{"compound": "AlNiPt₂", "space_group": "P4/mmm, #123", "method": "DFT-r2SCAN", "remark": "doubtful: the cell and its end members may not have kept one structure", "energy of mixing from NiPt and AlPt in the P4/mmm structure [meV/atom]": -151.6}
{"compound": "NiAu₃", "space_group": "P6₃/mmc, #194", "method": "vdW-DF-C09", "theoretical band gap [eV]": 0.00}
{"compound": "BeZnGe2As4", "space_group": "I-4", "method": "DFT-r2SCAN", "lattice constant a [Å]": 5.530, "lattice constant c [Å]": 11.05, "density [g/cm³]": 5.103, "mean distance to the nearest neighbour [Å]": 2.336}
{"compound": "LaBiO₄", "space_group": "C2/c, #15", "method": "DFT-r2SCAN", "static dielectric constant": 17.3}